Simulation summary

formula, theory, minimum interfacial distance [angstrom], interface dipole Δ [eV]
Fd-3m TiW(110) [bcc (110)] on F-43m ScNiBi(110), r2SCAN+rVV10, 2.55, 0.967
bcc W(110)/InSe(0001) (P6̄m2), r2SCAN+rVV10, 2.50, -0.351